HfGeBr6 (R3, No. 146), (0001) face
functional: r²SCAN
surface formation energy: 0.02 J m⁻²